Computed values

- bare copper(111) versus amorphous HfO2, OH coverage 6.7 nm⁻², initial uptake of bis(cyclopentadienyl)dimethylhafnium after the inhibitor trimethoxy(propyl)silane (100 Pa; a full layer wherever it stays), precursor pressure at the surface 10 Pa: transition-state theory on optB88-vdW//r2SCAN+rVV10 (no better than guessing on published processes) (remark: r2SCAN+rVV10 missed its lab check on sticking probabilities; first steps on ideal surfaces, not a film's selectivity; one patch of a glass that a learned potential made; the limits are for a further step that takes 1 s or no time; this approach missed its lab check on selectivity) lower limit of log10 of the uptake rate on Cu(111) over that on HfO2 (150 °C) 31.3, upper limit of log10 of the uptake rate on Cu(111) over that on HfO2 (150 °C) 37.1